- O vacancy near the interface of m-HfO2(001) on a-SiO2, 6.0 Å into the amorphous SiO2 from interface 1, total charge 0, reaction: Si-Si + HF → Si-F + H-Si: HISS (remark: one path at one site in one model; not checked against measurements) relative energy of the initial state (zero: separated neutral site and HF gas molecule) -0.15 eV, TS energy referenced to the separated reactants, neutral site and gas-phase HF 1.85 eV, E_FS relative to neutral site + HF(g) -1.25 eV